Computed values

At the the filling of voids (a learned potential's choice of filling) level, AlMn₄Sb₄ (I4/m) (element: Li) shows a lithium atoms accommodated per host formula unit of 1.